Calculated properties

HfSSe, ultrathin sheet
functional: PBE
electron affinity: 4.9 eV

CdSnSe2, ultrathin sheet
functional: r2SCAN
remark: doubtful
electron affinity: 4.0 eV

InGaTe2, sheet
functional: PBEsol
remark: doubtful
electron affinity: 3.9 eV

ordered WSe1.5Te0.5, ultrathin sheet
functional: PBE
remark: doubtful
electron affinity: 3.3 eV

Sb2OS2, ultrathin sheet, uniaxial strain εyy = +4.8%, y in-plane and ⊥ shortest lattice vector
functional: LAK
electron affinity: 3.1 eV

ordered In0.5Ga0.5S, ultrathin sheet, constrained to the InGaSe2 lattice
functional: r2SCAN+D4
remark: doubtful
electron affinity: 4.9 eV

ZrSSe, ultrathin sheet
functional: PBE
remark: doubtful
electron affinity: 5.1 eV

HfS2, ultrathin sheet
functional: HSE06
electron affinity: 4.9 eV